First-principles data

SevenNet-l3i5 (machine-learned potential) gives La2Fe2Al2C (C2/m, no. 12) (under biaxial strain of +1.6% in the (001) plane) (remark: without LO-TO splitting) a highest zone-center phonon frequency of 840 cm⁻¹.

r²SCAN predicts that YAlO3 (Pnma) (-0.8% biaxial strain in the (001) plane) has a lattice constant a of 5.283 Å, a lattice constant b of 7.319 Å, a lattice constant c of 5.210 Å, a density of 5.404 g/cm³, a mean distance to the nearest neighbour of 1.966 Å and a shortest distance from Y to its first shell of neighbours of 2.253 Å. When YAlO3 (orthorhombic, Pnma) is measured, the density is 5.35 g/cm³ (single crystal, undoped). When YAlO3 (perovskite, Pnma) is measured, a = 3.68 Å (pseudocubic one-formula cell, on the paper's own axes).

SevenNet-0 (machine-learned potential) gives Sr6HfO8 (Fm-3m, no. 225) a volume of 17.7 Å³ per atom.

r²SCAN gives La6Cu3Ni (Amm2, no. 38) (-0.5% [010] uniaxial strain) a lattice constant a of 5.154 Å, a lattice constant b of 5.120 Å, a lattice constant c of 20.25 Å, a density of 6.729 g/cm³, a mean distance to the nearest neighbour of 3.063 Å and a shortest distance from Ni to its first shell of neighbours of 3.026 Å.

r2SCAN+D3(BJ) gives Ga2Te2BrI (Cm, no. 8) a mean electron effective mass of 0.38 electron masses.

PBEsol gives MgPb2SnS4 (P2/m, no. 10) (+2.4% [100] uniaxial strain) (remark: without LO-TO splitting) a highest zone-center phonon frequency of 242 cm⁻¹.

HSE06 gives Cs3AgMoWO8 (P3m1, no. 156) a computed band gap of 5.51 eV.

PET-OMat-S (machine-learned potential) predicts that K2NaLiTe2 (P-4m2, no. 115) has an elastic constant C44 of 9.70 GPa, a Poisson's ratio (Hill average) of 0.261, a longitudinal speed of sound in a polycrystal of 3.233 km/s, a transverse speed of sound in a polycrystal of 1.838 km/s and an elastic Debye temperature of 189.0 K.